Computed values

Formula & Symmetry & Functional & Energy of mixing from Na2S3 and Na2Se3 in the Cmc21 structure [meV/atom] \\
\hline
Na4SSe5 & #8 & vdW-DF-cx & 19.50 \\